Computed values

Crystal & Space group & Theory & Remark & Result \\
\hline
thiospinel MnS4Sc2 & - & Boltzmann equation in r2SCAN & without scattering by spins & anisotropy factor κ_lat(max)/κ_lat(min) at room temperature from the BTE with the r2SCAN meta-GGA 1.00; lattice thermal conductivity along the least conductive direction at room temperature (BTE, r2SCAN) 8.96 W/(m K); average lattice thermal conductivity at room temperature from the Boltzmann transport equation with r2SCAN 8.96 W/(m K) \\
InLa2Te & Cmcm & Boltzmann equation in r2SCAN & without scattering by electrons; metallic, and in good metals electrons carry most of the heat; the lattice part leaves out scattering by electrons, so may be too high & anisotropy factor κ_lat(max)/κ_lat(min) at room temperature from the BTE with the r2SCAN meta-GGA 2.94; lattice thermal conductivity along the least conductive direction at room temperature (BTE, r2SCAN) 2.85 W/(m K); orientationally averaged κ_lat at room temperature from r2SCAN 6.51 W/(m K) \\
BaMnO6Te & P312 & Boltzmann equation in r2SCAN & without scattering by spins & anisotropy factor κ_lat(max)/κ_lat(min) at room temperature from the BTE with the r2SCAN meta-GGA 1.97; lattice thermal conductivity along the least conductive direction at room temperature (BTE, r2SCAN) 4.98 W/(m K); orientationally averaged κ_lat at room temperature from r2SCAN 8.2 W/(m K) \\
cubic perovskite O3RbU & - & Boltzmann equation in r2SCAN+rVV10 & without scattering by spins & anisotropy factor κ_lat(max)/κ_lat(min) at room temperature from the BTE with the r2SCAN meta-GGA 1.00; lattice thermal conductivity along the least conductive direction at room temperature (BTE, r2SCAN) 9.47 W/(m K); average κ_lat (r2SCAN+vdW, 300 K) 9.47 W/(m K) \\
MgTe3Zn2 & Cc & Boltzmann equation in r2SCAN & - & anisotropy factor κ_lat(max)/κ_lat(min) at room temperature from the BTE with the r2SCAN meta-GGA 1.10; lattice thermal conductivity along the least conductive direction at room temperature (BTE, r2SCAN) 11.57 W/(m K); r2SCAN average phonon linewidth-to-frequency ratio at room temperature 1.0 %; average lattice thermal conductivity at room temperature from the Boltzmann transport equation with r2SCAN 12.03 W/(m K) \\
Mo3N2 & R-3m & Boltzmann equation in r2SCAN & without scattering by electrons; metallic, and in good metals electrons carry most of the heat; the lattice part leaves out scattering by electrons, so may be too high & anisotropy factor κ_lat(max)/κ_lat(min) at room temperature from the BTE with the r2SCAN meta-GGA 1.48; lattice thermal conductivity along the least conductive direction at room temperature (BTE, r2SCAN) 17.41 W/(m K); orientationally averaged κ_lat at room temperature from r2SCAN 23.01 W/(m K) \\
AsCuIn2S2 & I-4m2 & Boltzmann equation in r2SCAN & without scattering by electrons & anisotropy factor κ_lat(max)/κ_lat(min) at room temperature from the BTE with the r2SCAN meta-GGA 1.37; lattice thermal conductivity along the least conductive direction at room temperature (BTE, r2SCAN) 4.95 W/(m K); average lattice thermal conductivity at room temperature from the Boltzmann transport equation with r2SCAN 6.15 W/(m K) \\
AsMnO8Y2 & I-4m2 & Boltzmann equation in r2SCAN & without scattering by spins & anisotropy factor κ_lat(max)/κ_lat(min) at room temperature from the BTE with the r2SCAN meta-GGA 1.53; lattice thermal conductivity along the least conductive direction at room temperature (BTE, r2SCAN) 8.90 W/(m K); average lattice thermal conductivity at room temperature from the Boltzmann transport equation with r2SCAN 10.46 W/(m K) \\
PbSb2O6-type strontium metaantimonate & - & Boltzmann equation in r2SCAN & - & anisotropy factor κ_lat(max)/κ_lat(min) at room temperature from the BTE with the r2SCAN meta-GGA 2.66; lattice thermal conductivity along the least conductive direction at room temperature (BTE, r2SCAN) 4.89 W/(m K); r2SCAN average phonon linewidth-to-frequency ratio at room temperature 1.0 %; average lattice thermal conductivity at room temperature from the Boltzmann transport equation with r2SCAN 10.29 W/(m K) \\
BaSc2Bi2O & P4/mmm & Boltzmann equation in r2SCAN+rVV10 & without scattering by electrons; metallic, and in good metals electrons carry most of the heat; the lattice part leaves out scattering by electrons, so may be too high & anisotropy factor κ_lat(max)/κ_lat(min) at room temperature from the BTE with the r2SCAN meta-GGA 2.40; lattice thermal conductivity along the least conductive direction at room temperature (BTE, r2SCAN) 1.78 W/(m K); average lattice thermal conductivity at room temperature from the Boltzmann transport equation with r2SCAN 3.44 W/(m K) \\
O12SrW4 & Im-3m & Boltzmann equation in r2SCAN+rVV10 & without scattering by electrons; metallic, and in good metals electrons carry most of the heat; the lattice part leaves out scattering by electrons, so may be too high & anisotropy factor κ_lat(max)/κ_lat(min) at room temperature from the BTE with the r2SCAN meta-GGA 1.00; lattice thermal conductivity along the least conductive direction at room temperature (BTE, r2SCAN) 19.25 W/(m K); average lattice thermal conductivity at room temperature from the Boltzmann transport equation with r2SCAN 19.25 W/(m K); direction-averaged lattice thermal conductivity κ_L for 20 nm grains at room temperature from dispersion-corrected r2SCAN 9.03 W/(m K) \\
CdMg2S4Zn & I-42m & Boltzmann equation in r2SCAN+rVV10 & - & anisotropy factor κ_lat(max)/κ_lat(min) at room temperature from the BTE with the r2SCAN meta-GGA 1.33; lattice thermal conductivity along the least conductive direction at room temperature (BTE, r2SCAN) 7.90 W/(m K); mean relative phonon linewidth at room temperature (dispersion-corrected r2SCAN) 1.2 %; average lattice thermal conductivity at room temperature from the Boltzmann transport equation with r2SCAN 9.65 W/(m K) \\
BiIn2P & I-42d & Boltzmann equation in r2SCAN+rVV10 & without scattering by electrons & anisotropy factor κ_lat(max)/κ_lat(min) at room temperature from the BTE with the r2SCAN meta-GGA 1.16; lattice thermal conductivity along the least conductive direction at room temperature (BTE, r2SCAN) 4.82 W/(m K); average lattice thermal conductivity at room temperature from the Boltzmann transport equation with r2SCAN 5.33 W/(m K) \\
AgGaS4Sn & I-4 & Boltzmann equation in r2SCAN+rVV10 & - & anisotropy factor κ_lat(max)/κ_lat(min) at room temperature from the BTE with the r2SCAN meta-GGA 1.03; lattice thermal conductivity along the least conductive direction at room temperature (BTE, r2SCAN) 2.56 W/(m K); mean relative phonon linewidth at room temperature (dispersion-corrected r2SCAN) 1.5 %; average lattice thermal conductivity at room temperature from the Boltzmann transport equation with r2SCAN 2.58 W/(m K) \\
Cu2HgSnTe2Se2 & C2 & Boltzmann equation in r2SCAN+rVV10 & without scattering by electrons & anisotropy factor κ_lat(max)/κ_lat(min) at room temperature from the BTE with the r2SCAN meta-GGA 1.44; lattice thermal conductivity along the least conductive direction at room temperature (BTE, r2SCAN) 1.44 W/(m K); average κ_lat (r2SCAN+vdW, 300 K) 1.83 W/(m K) \\
AgAlSnS4 & I-4 & Boltzmann equation in r2SCAN+rVV10 & - & anisotropy factor κ_lat(max)/κ_lat(min) at room temperature from the BTE with the r2SCAN meta-GGA 1.04; lattice thermal conductivity along the least conductive direction at room temperature (BTE, r2SCAN) 2.28 W/(m K); mean relative phonon linewidth at room temperature (dispersion-corrected r2SCAN) 1.9 %; average lattice thermal conductivity at room temperature from the Boltzmann transport equation with r2SCAN 2.34 W/(m K) \\